{"compound": "wurtzite zinc oxide", "space_group": "P6_3mc", "system": "oxygen self-interstitial (O_{i}), charge +1, spin 1/2, about C1 symmetry, nucleus: Zn with 4 O at 1.97 to 1.98 Å, 2.92 Å from the atom with the most spin", "method": "PBEsol on HSE06 geometries", "remark": "the isotropic part lacks core polarization", "a_iso(⁶⁷Zn) [MHz]": -1.22, "⁶⁷Zn anisotropic hyperfine constant b (A∥ = a + 2b) [MHz]": 0.30}
{"compound": "IGZO (InGaZnO4)", "space_group": "P2/m", "system": "oxygen self-interstitial paired with a silicon substitutional on gallium (O_{i}–Si_{Ga}), Ga and Zn ordered in rows, charge 0, spin 1/2, about C1 symmetry, nucleus: Zn with 5 O at 2.00 to 2.28 Å, 2.36 Å from the atom with the most spin", "method": "r2SCAN on HSE06 geometries", "remark": "this charge is never the stable one; the isotropic part lacks core polarization", "a_iso(⁶⁷Zn) [MHz]": -9.53, "⁶⁷Zn anisotropic hyperfine constant b (A∥ = a + 2b) [MHz]": 1.98}